Simulation summary

[r²SCAN+rVV10] clean AlN(10-10), Cl atom (bonded to N of the surface) of reacted Cl2 (split into Cl (on Al) and Cl (on N)), adsorbed at a surface density of 1.08 × 10¹⁴ per cm² (remark: other products may be lower): bond length between adsorbate Cl and surface N = 1.78 Å, vertical position with respect to the top non-H surface atom prior to adsorption = 1.5 Å